Task: estimate the rev-vdW-DF2//r2SCAN+rVV10 result for PF5 adsorbed on silanol-terminated α-cristobalite SiO2(101), 4.9 single (non-geminal) silanols per nm² (coverage 0.61 per nm², reacted: split into POHF4 (with OH from the surface, unbound) and F (on Si), 1 P-F bond opened) (remark: the same calculation in r2SCAN+rVV10 missed its lab check; other products may be lower).
Answer: reactive adsorption energy from the gas (negative if exothermic) -1.03 eV

Q: What does ωB97M-V//r2SCAN+rVV10 give for COS adsorbed on silicon (100)-(2×1) with one OH and one H on every dimer, the OH groups lined up on the same side of the row (coverage 0.85 per nm², reacted: its O on 1 Si, its C on 1 Si, inserted into a surface bond, and in the surface 1 Si-Si bond opened) (remark: not checked against measurements; other products may be lower)?
A: The reactive adsorption energy from the gas (negative if exothermic) is -0.75 eV.